Calculations on the Nb(Ga) defect in beta-Ga2O3 (C2/m, No. 12) (octahedral Ga site, charge +2) with PBEsol (partly with r2SCAN force constants) + T-matrix (remark: not checked against measurements; the defect's scattering is probably a little low; a charged defect's resonance can depend on the cell's size) yield a lowest resonance frequency of phonon scattering from scattering phase shifts, sharp and broad resonances alike of 2.5 THz. Calculations on Nb on Ga's site in wurtzite GaN (P63mc) (charge +2) with PBEsol (partly with r2SCAN force constants) + T-matrix (remark: not checked against measurements; the defect's scattering is probably a little low; a charged defect's resonance can depend on the cell's size; from a small supercell, whose images affect the defect strongly) yield a lowest resonance frequency of phonon scattering from scattering phase shifts, sharp and broad resonances alike of 7.7 THz. With r2SCAN + T-matrix, we obtain for K on Ga's site in zinc-blende GaAs (F-43m) (charge -2, K relaxed off the site) (remark: not checked against measurements; the defect's scattering is probably a little low; a charged defect's resonance can depend on the cell's size; rough, as an atom is too loosely held to be harmonic) a lowest resonance frequency of phonon scattering from scattering phase shifts, sharp and broad resonances alike of 1.2 THz. With HSE06 (partly with r2SCAN force constants) + T-matrix, we obtain for the As(O) defect in rutile SnO2 (P42/mnm, No. 136) (charge +3, As relaxed off the site, like an interstitial beside a vacancy) (remark: not checked against measurements; the defect's scattering is probably a little low; a charged defect's resonance can depend on the cell's size) a lowest resonance frequency of phonon scattering from scattering phase shifts, sharp and broad resonances alike of 1.9 THz.